With harmonic transition-state theory on rev-vdW-DF2, we obtain for the reaction Ir(cyclo[C(CHCH3)CHCHCHCH])(chd)* → Ir(chd)* + cyclo[C(CHCH3)CHCHCHCH]* on Ir(211) (chd: 1,3-cyclohexadiene) (remark: this method missed its lab check on barriers; an adsorbate's ring lies on the surface, and has nearly left its metal; an earlier saddle may be higher; no saddle, and the path may rise further) a log10 k_f(200 °C) in s⁻¹ of 11.6, a log10 k_f(300 °C) in s⁻¹ of 11.8 and a log10 k_f(400 °C) in s⁻¹ of 11.9. Calculations on the reaction CH3NH2* → CH3* + NH2* on Al-terminated D023-ZrAl3(110) with harmonic transition-state theory on r2SCAN+rVV10//rev-vdW-DF2 (remark: the same calculation in rev-vdW-DF2 missed its lab check on barriers) yield a log10 k_f(200 °C) in s⁻¹ of -2.8, a log10 k_f(300 °C) in s⁻¹ of 0.2, a log10 k_f(400 °C) in s⁻¹ of 2.3, a lg(k_rev/s⁻¹) at 300 °C, site-normalised, unit coverages of -11.9 and a log10 of the reactive sticking probability at 300 °C of -6.0. With harmonic transition-state theory on rev-vdW-DF2, we obtain for the reaction Si3H8* + I* → SiH3SiH2SiH2* + HI* on Mo/Si-terminated tetragonal MoSi2(110) (remark: this method missed its lab check on barriers; an adsorbate has partly split) a base-10 logarithm of the per-site forward rate constant in s⁻¹ at 200 °C and unit coverages of 2.1, a base-10 logarithm of the per-site forward rate constant in s⁻¹ at 300 °C and unit coverages of 4.0 and a base-10 logarithm of the per-site forward rate constant in s⁻¹ at 400 °C and unit coverages of 5.4. Calculations on the reaction Mo(CH2CHCH2)Cp(CO)2* → Mo(CH2CHCH2)(CO)2* + (Cp)* on Mo(110) precovered with 4.6 O per nm² (1.75 nm² cell) with harmonic transition-state theory on rev-vdW-DF2 (remark: this method missed its lab check on clean surfaces' barriers; the barrier may be too high, as the path starts above the reactants' lowest state; DFT didn't follow the whole path; may be too fast, as any rise to the separated fragments isn't counted) yield a log10 k_f(200 °C) in s⁻¹ of -9.2, a log10 k_f(300 °C) in s⁻¹ of -5.2 and a log10 k_f(400 °C) in s⁻¹ of -2.4. With harmonic transition-state theory on r2SCAN+rVV10//rev-vdW-DF2, we obtain for the dissociation of adsorbed NH3 into adsorbed NH2 and H on NH-precovered Ru(10-15) (8.9 NH per nm²) (1.35 nm² cell) (remark: the same calculation in rev-vdW-DF2 missed its lab check on clean surfaces' barriers) a log10 k_f(200 °C) in s⁻¹ of 1.7, a log10 k_f(300 °C) in s⁻¹ of 3.9, a log10 k_f(400 °C) in s⁻¹ of 5.4, a lg(k_rev/s⁻¹) at 300 °C, site-normalised, unit coverages of -0.4 and a log10(s_r) at 300 °C, with s_r the reactive sticking coefficient without blocking by the layer of -4.2. Calculations on the reaction Al(CH3)2Cl* → Al(CH3)Cl* + CH3* on Al-terminated θ-CuAl2(001) precovered with 3.8 (Cp) per nm² (1.83 nm² cell) with harmonic transition-state theory on r2SCAN+rVV10//rev-vdW-DF2 (remark: the same calculation in rev-vdW-DF2 missed its lab check on clean surfaces' barriers; the surface itself rearranges; an adsorbed state may be short-lived; the barrier may be far too high, as the path may not begin at the reactant's lowest pose; the layer rearranges into a higher form than its reference, and a lower one may exist; the search may have missed a lower arrangement of the layer; may be too fast, as any rise to the separated fragments isn't counted) yield a log10 k_f(200 °C) in s⁻¹ of -6.7, a log10 k_f(300 °C) in s⁻¹ of -3.6 and a log10 k_f(400 °C) in s⁻¹ of -1.5. With harmonic transition-state theory on rev-vdW-DF2, we obtain for the reaction Rh(cod)(Cp)* → Rh(cod)* + (Cp)* on Rh(211) precovered with 11.2 H per nm² (1.78 nm² cell, cod: 1,5-cyclooctadiene) (remark: this method missed its lab check on clean surfaces' barriers; an adsorbate's ring lies on the surface, and has nearly left its metal; the barrier may be too high, as the path starts above the reactants' lowest state; may be too fast, as any rise to the separated fragments isn't counted) a log10 k_f(200 °C) in s⁻¹ of 4.1, a log10 k_f(300 °C) in s⁻¹ of 5.5 and a log10 k_f(400 °C) in s⁻¹ of 6.5. Calculations on scission of surface-bound W(C2H4)Cl5 into surface-bound WCl5 and C2H4 on W(110) with harmonic transition-state theory on RPBE//rev-vdW-DF2 (remark: the path may rise further; only an estimate, as no saddle converged) yield a log10 k_f(200 °C) in s⁻¹ of 11.4, a log10 k_f(300 °C) in s⁻¹ of 11.5, a log10 k_f(400 °C) in s⁻¹ of 11.6 and a lg(k_rev/s⁻¹) at 300 °C, site-normalised, unit coverages of -13.1. Calculations on the reaction HfHCp(NH)Cl* → HfH(NH)Cl* + (Cp)* on Hf/N-terminated HfN(100) with harmonic transition-state theory on r2SCAN+rVV10//rev-vdW-DF2 (remark: the same calculation in rev-vdW-DF2 missed its lab check on barriers; a much lower path may exist) yield a log10 k_f(200 °C) in s⁻¹ of -4.7, a log10 k_f(300 °C) in s⁻¹ of -1.5, a log10 k_f(400 °C) in s⁻¹ of 0.7 and a lg(k_rev/s⁻¹) at 300 °C, site-normalised, unit coverages of 1.0. Calculations on the reaction Al(EtCp)I* → AlI* + (EtCp)* on Al-terminated NiAl(100) with harmonic transition-state theory on optB88-vdW//rev-vdW-DF2 (remark: the same calculation in rev-vdW-DF2 missed its lab check on barriers; an adsorbate's ring lies on the surface, and has nearly left its metal; the barrier may be far too high, as the path may not begin at the reactant's lowest pose) yield a log10 k_f(200 °C) in s⁻¹ of 7.9, a log10 k_f(300 °C) in s⁻¹ of 9.0 and a log10 k_f(400 °C) in s⁻¹ of 9.8. Calculations on PH2(ads) → PH(ads) + H(ads) on Si-terminated Mo5Si3(110) with harmonic transition-state theory on optB88-vdW//rev-vdW-DF2 (remark: the same calculation in rev-vdW-DF2 missed its lab check on barriers; the barrier may be too low, as DFT didn't follow the whole path) yield a log10 k_f(200 °C) in s⁻¹ of 3.5, a log10 k_f(300 °C) in s⁻¹ of 5.2, a log10 k_f(400 °C) in s⁻¹ of 6.5 and a lg(k_rev/s⁻¹) at 300 °C, site-normalised, unit coverages of 6.0. Calculations on the elementary step acac* → CH3C(O)CHC(CH2)O* + H* on RuAl(110) terminated by both Al and Ru (acac: acetylacetonate) with harmonic transition-state theory on optB88-vdW//rev-vdW-DF2 (remark: the same calculation in rev-vdW-DF2 missed its lab check on barriers) yield a log10 k_f(200 °C) in s⁻¹ of 7.9, a log10 k_f(300 °C) in s⁻¹ of 8.8, a log10 k_f(400 °C) in s⁻¹ of 9.4 and a lg(k_rev/s⁻¹) at 300 °C, site-normalised, unit coverages of 7.0. Calculations on *SiCl2N(C(CH3)(NCH3))(CH3) → *SiClN(C(CH3)(NCH3))(CH3) + *Cl on CoSi2(110) (Co/Si-term.) with harmonic transition-state theory on optB88-vdW//rev-vdW-DF2 (remark: the same calculation in rev-vdW-DF2 missed its lab check on barriers) yield a log10 k_f(200 °C) in s⁻¹ of 10.8, a log10 k_f(300 °C) in s⁻¹ of 11.2, a log10 k_f(400 °C) in s⁻¹ of 11.5 and a lg(k_rev/s⁻¹) at 300 °C, site-normalised, unit coverages of 9.8. Calculations on the reaction Al(N(CH3)2)3* + Ni(tmeda)Cl2* → Al(N(CH3)2)3Cl* + Ni(tmeda)Cl* on Al-terminated Ni2Al3(10-11) (tmeda: tetramethylethylenediamine) with harmonic transition-state theory on RPBE//rev-vdW-DF2 (remark: only an estimate, as no saddle converged) yield a base-10 logarithm of the per-site forward rate constant in s⁻¹ at 200 °C and unit coverages of -41.9, a base-10 logarithm of the per-site forward rate constant in s⁻¹ at 300 °C and unit coverages of -32.6, a base-10 logarithm of the per-site forward rate constant in s⁻¹ at 400 °C and unit coverages of -26.1 and a lg(k_rev/s⁻¹) at 300 °C, site-normalised, unit coverages of -29.6. Calculations on the reaction SiH3CH3* → CH3* + SiH3* on Ni/Si-terminated NiSi(111) precovered with 0.6 iPr-dad per nm² (1.54 nm² cell, iPr-dad: 1,4-diisopropyl-1,4-diazabutadiene) with harmonic transition-state theory on RPBE//rev-vdW-DF2 (remark: an adsorbed state may be short-lived; a lower path, on which other bonds change too, may exist; the reactant is unbound in this method, so this means little) yield a log10 k_f(200 °C) in s⁻¹ of -8.8, a log10 k_f(300 °C) in s⁻¹ of -5.2 and a log10 k_f(400 °C) in s⁻¹ of -2.8. With harmonic transition-state theory on r2SCAN+rVV10//rev-vdW-DF2, we obtain for the reaction AlH3(N(CH3)3)* → AlH3* + N(CH3)3* on Al-terminated Al3Ta(110) precovered with 15.1 F per nm² (1.4 nm² cell) (remark: the same calculation in rev-vdW-DF2 missed its lab check on clean surfaces' barriers; the surface itself rearranges; the layer rearranges into a lower form than its reference; an adsorbed state may be short-lived; the layer has a lower arrangement that the search missed; counts from the reactant's rearranged layer; the top may be too high, as its layer is in a higher form than the reactant's; the search may have missed a lower arrangement of the layer; may include a further rebuilding of the surface; only an estimate, as no saddle converged; may be too fast, as any rise to the separated fragments isn't counted) a log10 k_f(200 °C) in s⁻¹ of 6.9, a log10 k_f(300 °C) in s⁻¹ of 8.3 and a log10 k_f(400 °C) in s⁻¹ of 9.2.